Simulation summary

r2SCAN on HSE06 geometries predicts that a Sc interstitial (Sc_i) in silicon (Si) (charge 0, spin 3/2, about Td symmetry, nucleus: Si with 4 Si at 2.34 to 2.45 Å and 1 Sc at 2.79 Å, 2.79 Å from the atom with the most spin, mean of 6 alike) (remark: the ground state is unsure; sensitive to the k-mesh; the isotropic part lacks core polarization) has an isotropic part of the ²⁹Si hyperfine tensor of -0.32 MHz and a b(²⁹Si) (A∥ = a + 2b) of -2.65 MHz.
PBEsol on HSE06 geometries gives a substitutional F impurity at the C site paired with a Si vacancy (FC–VSi) in 4H-silicon carbide (P63mc) (4H polytype, charge +2, spin 3/2, on the hexagonal site of Si and the quasi-cubic site of C, about Cs symmetry, nucleus: Si with 4 C at 1.85 to 1.90 Å, 1.85 Å from the atom with the most spin, mean of 2 alike, the lower in isotropic coupling's size of 2 such) (remark: a state with opposed spins is lower; not HSE06's ground state; the isotropic part lacks core polarization) an isotropic part of the ²⁹Si hyperfine tensor of 8.46 MHz and a b(²⁹Si) (A∥ = a + 2b) of 0.04 MHz.